Calculated properties

ordered Ge0.5SiSn0.5C (space group P3m1, No. 156), Al_Si (site 2 of 4), 1/12 substitution by DFT-PBEsol => unit cell dimension a 3.468 angstrom, unit cell dimension c 17.71 angstrom, avg. dopant–NN distance 1.962 angstrom, per-atom volume change ΔV/V_0 0.020 %
ordered Si0.5Ge0.5 (space group Cm, No. 8) by DFT-PBEsol => unit cell dimension a 6.809 angstrom, b-axis lattice constant 3.934 angstrom, unit cell dimension c 16.17 angstrom
In2AlAs2Sb (space group P3m1, No. 156), Mg_In (next to 3 As and 1 Sb), -1.6% biaxial strain in the (0001) plane (indexed on the ordered cell), 12.5% Mg doping by DFT-PBEsol => unit cell dimension a 4.240 angstrom, unit cell dimension c 10.73 angstrom, mean dopant–neighbour distance over the 4 closest atoms 2.612 angstrom, per-atom volume change ΔV/V_0 0.317 %
SbNbS4 (space group P-6m2, No. 187), W_Nb, 1/4 substitution by PBE+D3(BJ) => unit cell dimension a 3.389 angstrom, unit cell dimension c 12.07 angstrom, mean dopant–neighbour distance over the 6 closest atoms 2.444 angstrom, per-atom volume change ΔV/V_0 -0.746 %